## AlScInYN4 [Cm], (010) surface plane, 8.8 Å film
HSEsol results
calculated direct band gap: 2.238 eV